When a Zn atom (bonded to 4 O at 1.95 to 2.06 Å) (the higher in coupling of 2 such) in amorphous Ga-Zn mixed oxide with a molar Ga-to-Zn ratio of 1:5 (defect-free, quenched sample 2) is calculated with LAK on r2SCAN geometries (remark: such values missed their lab check; a learned potential made the glass), the nuclear quadrupole coupling constant C_Q of ⁶⁷Zn is 22.7 MHz.
We ran DFT-r2SCAN on Zn at the (10-11)[1-210] symmetric tilt grain boundary in hcp Ru (substituting for Ru, 1.52 solute atoms per nm²) and found that its shortest zinc-ruthenium distance is 2.56 angstrom, its zinc solute charge by Bader partitioning is 0.27 e and its normal expansion relative to the clean grain boundary is -0.01 angstrom.
We ran B2GP-PLYP-D3(BJ)//ωB97X-D3(BJ) on the gas-phase dissociation SiBr(NMe2) → SiBr + NMe2 (remark: not checked against measurements) and found that its BDE(0 K) is 4.00 eV.
We ran a collision-limit estimate on r2SCAN-D4//PBE0-D3(BJ) with Lindemann falloff on the gas-phase reaction MoH2Cp2 → MoH2Cp + Cp (remark: not checked against measurements; a ground state's spin is unsure; the products need a change of spin) and found that its log k upper limit (base 10, k in s⁻¹) at 300 °C and 100 Pa N2 is -19.6.
When an O atom (bonded to 1 In and 2 Ga; 2.65 Å from the defect) at an O vacancy holding two H (charge 0; as two H on metals; the missing O was bonded to 1 In and 2 Ga; nearest metals Ga at 1.9 Å, In at 2.4 Å, In at 3.1 Å, Ga at 3.3 Å and Ga at 3.4 Å) in amorphous In-Ga mixed oxide with a molar In-to-Ga ratio of 1:2 is calculated with DFT-r2SCAN (remark: not checked against measurements; a learned potential made the glass; includes a lasting rearrangement of the glass; with the core hole its sign may differ), the ΔEB(O 1s, initial state) with respect to the pristine-film O average is 0.06 eV and the initial-state O 1s core-level binding energy shift relative to the same atom in the defect-free structure is -0.06 eV.
We ran PBE0-D3(BJ)/SMD//B3LYP-D4 on the aqueous cleavage of the Hf-O bond of Hf(OH)3-OY(OH)2(H2O) (a cluster model of doped or mixed HfO2) by HF2⁻ (3 further explicit waters, etchant at 1 mol/L, a path on which the metal first binds the new group) (remark: this method missed its lab check; no saddle was found, so a constrained structure stands in for it; includes the metal's uptake of water; the metal may hold too few waters; forms with a further bridge, which can be much lower, were left out) and found that its relative Gibbs energy of TS3 (Hf-O scission, 25 °C, separated reactants = 0) is -77.0 kJ mol⁻¹.
We ran rev-vdW-DF2//r2SCAN+rVV10 on the reaction [C6H6N]* + MoOF4 → F* + [C6H6N]MoOF3 at a full inhibitor layer of aniline (bound by aniline + OH* → C6H6N* + H2O; 4.5 per nm²), less one molecule per cell, on amorphous Al2O3 with 7.2 OH per nm² (1.11 nm² cell) (remark: not checked against measurements; in the adsorbed product the ligand only bridges to the surface; its electronic state is in doubt; one patch of a glass that a learned potential made; the slab has a lower form) and found that its energy change of reaction from isolated reactants to adsorbed products is -0.23 eV.
We ran rev-vdW-DF2 on a CH3NH surface species on ScSi(010) with Sc and Si in the topmost layer (axis lengths c < a < b) (remark: this method missed its lab check) and found that its reaction energy to form it from the gases CH4, NH3 and H2 is -0.32 eV.
We ran r2SCAN with semicore states on a Zn atom (bonded to 4 O at 1.89 to 2.01 Å) in amorphous In-Ga-Zn-O (In:Ga:Zn = 2:1:2) (defect-free, quenched sample 1) (remark: such values missed their lab check; a learned potential made the glass) and found that its nuclear quadrupole coupling constant C_Q of ⁶⁷Zn is 27.9 MHz.
When a Zn atom (neighbours O at 1.89, 1.95 and 1.99 Å; H at 1.75 Å; nearest metal Ga at 2.97 Å; 1.75 Å from the defect) at an O vacancy holding one H (charge +1; as H on metal; the missing O was bonded to 1 In and 2 Zn; nearest metals Zn at 2.0 Å, In at 2.1 Å, Zn at 2.3 Å, Ga at 2.8 Å and Ga at 3.0 Å) in amorphous InGaZnO4 is calculated with HSE06 ΔSCF on r2SCAN geometries (remark: not checked against measurements; a learned potential made the glass; without the cell's charged background, about 0.2 eV higher per unit of positive charge), the Zn 2p XPS binding energy shift vs. the mean over Zn atoms in the defect-free film is 0.23 eV.
When an In atom (neighbours O at 2.06, 2.08, 2.17, 2.19 and 2.24 Å; nearest metal In at 3.09 Å; 2.48 Å from the defect) at interstitial H (charge 0; as H on metal; nearest metals In at 2.0 Å, In at 2.2 Å, Ga at 2.3 Å, In at 2.5 Å and In at 3.3 Å) in amorphous In-Ga-Zn-O (In:Ga:Zn = 4:2:3) is calculated with LAK on r2SCAN geometries (remark: a learned potential made the glass; this form is never the stable one in HSE06), the s contribution to the local spin moment in the PAW sphere is -0.002 electrons, the p-projected spin density integrated over the atomic PAW sphere is -0.003 electrons and the d contribution to the atomic spin moment inside the PAW sphere is 0.000 electrons.
We ran optB88-vdW//rev-vdW-DF2 on HBr adsorbed on the Al-terminated (110) surface of γ-TiAl (remark: the same calculation in rev-vdW-DF2 missed its lab check on binding energies) and found that its ΔG of adsorption at 200 °C and a pressure of 10 Pa, harmonic adsorbate model is 0.68 eV, its ΔG of adsorption at 300 °C and a pressure of 10 Pa, harmonic adsorbate model is 0.88 eV and its ΔG of adsorption at 400 °C and a pressure of 10 Pa, harmonic adsorbate model is 1.08 eV.
When the reaction Zn* + TMEDA(g) → Zn(TMEDA)* (TMEDA = tetramethylethylenediamine) at a top Zn atom (originally bonded to 4 Cl) on (100)-oriented δ-ZnCl2 surface (1.82 nm² cell) is calculated with rev-vdW-DF2//r2SCAN+rVV10 (remark: not checked against measurements), the ΔE_uptake of the ligand is -0.94 eV.
We ran ωB97X-D3(BJ) on gaseous CuCp(SMe2) (name: (cyclopentadienyl)(dimethyl sulfide)copper) and found that its length of the shortest bond between central Cu and ligand C is 2.167 angstrom, its longest centre–ligand distance r_max(Cu–C) is 2.309 angstrom, its Cu–S distance is 2.166 angstrom and its Cnt–Cu–S angle (Cnt = cyclopentadienyl centroid) is 162 deg.
When the reaction C5H9O2* + H2 → tBuCOOH + H* at a full inhibitor layer of pivalic acid (bound by tBuCOOH + OH* → C5H9O2* + H2O; 2.8 per nm²) on amorphous SiO2 with 4.1 OH per nm² (1.45 nm² cell) is calculated with rev-vdW-DF2//r2SCAN+rVV10 (remark: r2SCAN+rVV10 missed its lab check on layers' densities and losses; one patch of a glass that a learned potential made; the slab has a lower form), the activation energy Ea referenced to the adsorbed state is 1.83 eV, the transition-state energy relative to the separated reactants is 1.70 eV, the energy change of reaction from isolated reactants to adsorbed products is 0.54 eV, the net reaction energy with reactants and products at infinite separation is 1.02 eV and the E_des of the gaseous product is 0.49 eV.
We ran ωB97X-D3(BJ) on gaseous LaHEt2⁺ (doublet, rearranged, cation of: diethylhydridolanthanum) and found that its minimum interatomic separation between La and H is 2.071 angstrom and its minimum interatomic separation between La and C is 2.375 angstrom.